Calculated properties

Within PBEsol, Ta vacancy transport along the (10-12) twin in WC-structured TaN (remark: not checked against measurements; the defect probably lies lower away from the boundary) is found to have a segregation energy from the same defect in bulk TaN (negative if bound) of -0.34 eV.